DFT results

At the HISS+SOC level, Al8Cu2Ni2WRu3 (space group Fmmm, No. 69) (remark: doubtful: it includes the strain energy of another functional's geometry) shows an energy of mixing from Ru2NiCuAl4 and W2NiCuAl4 in the Pmmm structure of 100.3 meV/atom.